harmonic transition-state theory on r2SCAN+rVV10//rev-vdW-DF2 predicts that splitting of CHCHCCHCHC* into co-products CHCHCCH* and CHC* on the (100) face of rhodium (remark: the same calculation in rev-vdW-DF2 missed its lab check on barriers) has a log10(k_f/s⁻¹) at 200 °C of 3.1, a log10(k_f/s⁻¹) at 300 °C of 4.9, a log10(k_f/s⁻¹) at 400 °C of 6.1 and a base-10 logarithm of the per-site reverse rate constant in s⁻¹ at 300 °C and unit coverages of 1.4.
harmonic transition-state theory on optB88-vdW//rev-vdW-DF2 predicts that H2* dissociation to 2 H* on acac/Mo(110) at 1.7 acac/nm² (1.75 nm² cell, acac: acetylacetonate) (remark: the same calculation in rev-vdW-DF2 missed its lab check on clean surfaces' barriers; the search may have missed a lower arrangement of the layer) has a log10(k_f/s⁻¹) at 200 °C of 12.6, a log10(k_f/s⁻¹) at 300 °C of 12.7, a log10(k_f/s⁻¹) at 400 °C of 12.8, a base-10 logarithm of the per-site reverse rate constant in s⁻¹ at 300 °C and unit coverages of 3.3 and a log10 of the reactive uptake coefficient at 300 °C, excluding site blocking by the layer of 0.0.
harmonic transition-state theory on RPBE//rev-vdW-DF2 gives CH3NC(CH2)NCH3* → CH3NC(CH2)NCH2* + H* on θ-CuAl2(101) (Al/Cu-terminated) a log10(k_f/s⁻¹) at 200 °C of 3.0, a log10(k_f/s⁻¹) at 300 °C of 4.8, a log10(k_f/s⁻¹) at 400 °C of 6.0 and a base-10 logarithm of the per-site reverse rate constant in s⁻¹ at 300 °C and unit coverages of 7.1.
harmonic transition-state theory on r2SCAN+rVV10//rev-vdW-DF2 gives dissociation of Al(N(CH3)2)2* into Al(N(CH3)2)* and N(CH3)2* on Al-terminated NiAl(100) (remark: the same calculation in rev-vdW-DF2 missed its lab check on barriers) a log10(k_f/s⁻¹) at 200 °C of 3.5, a log10(k_f/s⁻¹) at 300 °C of 5.2, a log10(k_f/s⁻¹) at 400 °C of 6.4 and a base-10 logarithm of the per-site reverse rate constant in s⁻¹ at 300 °C and unit coverages of 3.6.
harmonic transition-state theory on rev-vdW-DF2 predicts that the reaction Ir(CH2CHCHCH2)(Cp)* → Ir(Cp)* + CH2CHCHCH2* on Ir(211) precovered with 1.6 (Cp) per nm² (1.82 nm² cell) (remark: this method missed its lab check on clean surfaces' barriers; the barrier may be too high, as the path starts above the reactants' lowest state; may be too fast, as any rise to the separated fragments isn't counted) has a log10(k_f/s⁻¹) at 200 °C of 4.5, a log10(k_f/s⁻¹) at 300 °C of 5.9, a log10(k_f/s⁻¹) at 400 °C of 6.9 and a log10 of the reactive uptake coefficient at 300 °C, excluding site blocking by the layer of 0.0.
harmonic transition-state theory on r2SCAN+rVV10//rev-vdW-DF2 gives the reaction SiBr2I* → SiBr2* + I* on Mo/Si-terminated tetragonal MoSi2(110) (remark: the same calculation in rev-vdW-DF2 missed its lab check on barriers; further bonds break past the saddle) a log10(k_f/s⁻¹) at 200 °C of 10.5, a log10(k_f/s⁻¹) at 300 °C of 10.8, a log10(k_f/s⁻¹) at 400 °C of 11.1 and a base-10 logarithm of the per-site reverse rate constant in s⁻¹ at 300 °C and unit coverages of 8.4.
harmonic transition-state theory on optB88-vdW//rev-vdW-DF2 gives Ta(CH3O)4(NH)(ads) → Ta(CH3O)4N(ads) + H(ads) on ε-TaN(10-11) (N termination) (remark: the same calculation in rev-vdW-DF2 missed its lab check on barriers) a log10(k_f/s⁻¹) at 200 °C of 4.9, a log10(k_f/s⁻¹) at 300 °C of 6.4, a log10(k_f/s⁻¹) at 400 °C of 7.5 and a base-10 logarithm of the per-site reverse rate constant in s⁻¹ at 300 °C and unit coverages of -2.8.
harmonic transition-state theory on rev-vdW-DF2 predicts that the surface reaction CH3O_ads → CH3_ads + O_ads on HfN(100), Hf/N termination (remark: this method missed its lab check on barriers) has a log10(k_f/s⁻¹) at 200 °C of -8.1, a log10(k_f/s⁻¹) at 300 °C of -4.5, a log10(k_f/s⁻¹) at 400 °C of -2.0 and a base-10 logarithm of the per-site reverse rate constant in s⁻¹ at 300 °C and unit coverages of -9.2.
harmonic transition-state theory on r2SCAN+rVV10//rev-vdW-DF2 gives HCOOH(a) → HCO(a) + OH(a) on Ru(0001) precovered with 5.9 × 10¹⁴ CH3/cm² (1.02 nm² cell) (remark: the same calculation in rev-vdW-DF2 missed its lab check on clean surfaces' barriers) a log10(k_f/s⁻¹) at 200 °C of 9.5, a log10(k_f/s⁻¹) at 300 °C of 10.0 and a log10(k_f/s⁻¹) at 400 °C of 10.3.
harmonic transition-state theory on RPBE//rev-vdW-DF2 predicts that SiH2Cl2* → SiHCl2* + H* on the Si-terminated CoSi2(111) surface with 3.6 CO/nm² preadsorbed (1.12 nm² cell) (remark: the reactant is unbound in this method, so this means little) has a log10(k_f/s⁻¹) at 200 °C of 2.6, a log10(k_f/s⁻¹) at 300 °C of 4.2 and a log10(k_f/s⁻¹) at 400 °C of 5.4.
harmonic transition-state theory on RPBE//rev-vdW-DF2 predicts that dissociation of adsorbed CH3N(CH3)CH2CH2N into CH3N(CH2)CH2CH2N* and H* on Al-terminated Ni2Al3(10-11) has a log10(k_f/s⁻¹) at 200 °C of -1.1, a log10(k_f/s⁻¹) at 300 °C of 1.4, a log10(k_f/s⁻¹) at 400 °C of 3.1 and a base-10 logarithm of the per-site reverse rate constant in s⁻¹ at 300 °C and unit coverages of -4.2.
harmonic transition-state theory on rev-vdW-DF2 gives the reaction Pt(CH3)2(cod)* + O* → Pt(CH2)(CH3)(cod)* + OH* on Pt(111) (cod: 1,5-cyclooctadiene) (remark: this method missed its lab check on barriers; a lower path, on which other bonds change too, may exist; a much lower path may exist) a log10 of the forward rate constant in site⁻¹ s⁻¹ at 200 °C and unit coverages of -2.8, a log10 of the forward rate constant in site⁻¹ s⁻¹ at 300 °C and unit coverages of 0.0 and a log10 of the forward rate constant in site⁻¹ s⁻¹ at 400 °C and unit coverages of 1.9.